Computed values

- ScLuSi in I4/mmm, no. 139: r2SCAN density of states within about 0.2 eV of the Fermi energy 1.002 states/eV per atom, G_Hill 58.78 GPa, Young's modulus (Voigt–Reuss–Hill average) 142.5 GPa, elastic stiffness constant C11 135.8 GPa, elastic stiffness constant C12 50.69 GPa, elastic stiffness constant C13 41.67 GPa